Al$_3$Y$_4$Sr$_4$Ba$_4$SiO$_{17}$N$_2$F (space group Cm, monoclinic), shells: N 2p O 2p
functional: PBEsol-1/2 on N 2p and O 2p
fundamental gap in PBEsol-1/2 on N 2p and O 2p: 4.6 eV